{"formula": "Sn2Si5Ge7", "sg": "Imm2", "case": "Imm2 order with 43% unlike pairs", "xc": "PET-OMAD-S (machine-learned potential)", "heat of formation [eV atom⁻¹]": 0.04}
{"formula": "monoclinic KCu7O4", "sg": "C2/m, No. 12", "xc": "PBE+D4", "remark": "doubtful: it includes the strain energy of another functional's geometry", "heat of formation [eV atom⁻¹]": -0.41}
{"formula": "orthorhombic Be2ZnF6", "sg": "C222, No. 21", "xc": "PBEsol", "heat of formation [eV atom⁻¹]": -2.89}
{"formula": "rhombohedral Zr2Ni8AgGa", "sg": "R3m, No. 160", "xc": "SevenNet-l3i5 (machine-learned potential)", "heat of formation [eV atom⁻¹]": -0.42}
{"formula": "monoclinic Ge6SSe2Te3", "sg": "C2/m, No. 12", "xc": "PET-OMat-S (machine-learned potential)", "heat of formation [eV atom⁻¹]": -0.12}
{"formula": "tetragonal Hf4FeSb2", "sg": "I4/mcm, No. 140", "xc": "PBE", "heat of formation [eV atom⁻¹]": -0.46}
{"formula": "hexagonal WTiP2Cl2", "sg": "P-6m2, No. 187", "xc": "rev-vdW-DF2", "heat of formation [eV atom⁻¹]": -0.15}
{"formula": "tetragonal AgCu", "sg": "P4/mmm, No. 123", "xc": "r²SCAN", "heat of formation [eV atom⁻¹]": 0.12}
{"formula": "β-MnO2", "sg": "P42/mnm", "xc": "PBEsol", "remark": "not the ground state", "heat of formation [eV atom⁻¹]": -1.64, "experimental value": "formation enthalpy -520.9 kJ/mol (pyrolusite, 298 K)"}
{"formula": "ZrTi6N7", "sg": "C2/m", "xc": "optB88-vdW", "remark": "doubtful: it includes the strain energy of another functional's geometry", "heat of formation [eV atom⁻¹]": -1.98}
{"formula": "orthorhombic NbCr2Ru3B3", "sg": "Pmma, No. 51", "xc": "PBE", "heat of formation [eV atom⁻¹]": -0.34}
{"formula": "TiNbB2", "sg": "P4/mmm", "xc": "PBEsol", "remark": "doubtful: it includes the strain energy of another functional's geometry", "heat of formation [eV atom⁻¹]": -0.52}
{"formula": "trigonal V2S2SeTe", "sg": "P3m1, No. 156", "xc": "r²SCAN", "remark": "doubtful: it includes the strain energy of another functional's geometry", "heat of formation [eV atom⁻¹]": -0.78}
{"formula": "hexagonal KSn2AsBr2", "sg": "P-6m2, No. 187", "xc": "SevenNet-l3i5 (machine-learned potential)", "heat of formation [eV atom⁻¹]": -0.78}
{"formula": "InGaSb2", "sg": "P3m1", "xc": "PBE", "heat of formation [eV atom⁻¹]": -0.11}
{"formula": "tetragonal Be12Ti", "xc": "PBEsol", "heat of formation [eV atom⁻¹]": -0.15}